DFT results

DFT (r2SCAN) gives the (102) surface of TlSr2CaCu2O7 (P4/mmm) a specific surface energy of 1.1 J/m^2. DFT (r2SCAN) gives a KTlSe₃(110) slab (Cmc2₁) a specific surface energy of 0.2 J/m^2. DFT (r2SCAN) gives a HoTa₇O₁₉(0001) slab (P6̄c2) a specific surface energy of 1.5 J/m^2. DFT (r2SCAN) gives the (10-13) surface of VFe3Si2 (P-3m1) a specific surface energy of 2.3 J/m^2. r2SCAN+rVV10 predicts that a P₄O₇Se(110) slab (P2₁/c) has a specific surface energy of 0.1 J/m^2. DFT (r2SCAN) predicts that a ScFeGe(213̄1) slab (P6̄2m) has a specific surface energy of 1.6 J/m^2. DFT (r2SCAN) predicts that a Pb₂HfTiO₆(001) slab (I4mm) has a specific surface energy of 0.8 J/m^2. DFT (r2SCAN) predicts that a half-Heusler TiPtSn(110) slab has a specific surface energy of 1.9 J/m^2. DFT (r2SCAN) gives a HfZn₃Ga₃(112) slab (P4/mmm) a specific surface energy of 0.9 J/m^2. DFT (r2SCAN) gives a Co₂Te₃O₈(100) slab (C2/c) a specific surface energy of 0.5 J/m^2. DFT (r2SCAN) predicts that an Ag₂HfTeO₆(0001) slab (R3) has a specific surface energy of 0.3 J/m^2. r2SCAN+rVV10 gives a CuCd₂InSe₄(110) slab (I4̄2m) a specific surface energy of 0.5 J/m^2. r2SCAN+rVV10 gives the (010) surface of Sm2CuS (Cmcm) a specific surface energy of 0.9 J/m^2. DFT (r2SCAN) predicts that the (113) surface of Ti3Mo3B4 (Amm2) has a specific surface energy of 3.2 J/m^2. r2SCAN+rVV10 gives the (0001) surface of Pb3V2O8 (R-3m) a specific surface energy of 0.5 J/m^2. DFT (r2SCAN) gives an antiperovskite Co₃PdN(310) slab a specific surface energy of 2.1 J/m^2. r2SCAN+rVV10 gives a Cd₂Pb₂As₃P(100) slab (C2) a specific surface energy of 0.5 J/m^2. DFT (r2SCAN) predicts that a Mn₃Al(100) slab (I4/mmm) has a specific surface energy of 1.9 J/m^2. DFT (r2SCAN) predicts that a Li₃MoO₄(011) slab (Pmmn) has a specific surface energy of 0.5 J/m^2. DFT (r2SCAN) predicts that a B2 MnNi(110) slab (Pm3̄m) has a specific surface energy of 2.0 J/m^2. DFT (r2SCAN) predicts that the (105) surface of Ti3Pd2 (I4/mmm) has a specific surface energy of 1.7 J/m^2. DFT (r2SCAN) predicts that a GdNiSi₂(110) slab (Cmcm) has a specific surface energy of 1.5 J/m^2. r2SCAN+rVV10 predicts that the (01-2) surface of Ag2I3Br (P-1) has a specific surface energy of 0.2 J/m^2. DFT (r2SCAN) gives a TiCo₇(100) slab (Fm3̄m) a specific surface energy of 2.4 J/m^2. r2SCAN+rVV10 predicts that a Cu₂Al₂Te₃Se(201̄) slab (C2) has a specific surface energy of 0.6 J/m^2. DFT (r2SCAN) predicts that a Na₃AsS₄(411) slab (I4̄3m) (remark: may be polar) has a specific surface energy of 0.5 J/m^2. r2SCAN+rVV10 predicts that the (100) surface of PbSnTe2 (P4/mmm) has a specific surface energy of 0.4 J/m^2. DFT (r2SCAN) gives the (101) surface of CeCr2Si2C (P4/mmm) a specific surface energy of 1.7 J/m^2. DFT (r2SCAN) predicts that the (100) surface of Lu6Mn23 (Fm-3m) has a specific surface energy of 1.6 J/m^2. DFT (r2SCAN) gives a Mg₂Ga(101̄0) slab (P6̄2c) a specific surface energy of 0.8 J/m^2. DFT (r2SCAN) gives a EuCoGe₃(111) slab (I4mm) a specific surface energy of 1.1 J/m^2. DFT (r2SCAN) predicts that a Na₂Se(101̄3) slab (P6₃/mmc) (remark: perhaps lowered by a distortion) has a specific surface energy of 0.4 J/m^2.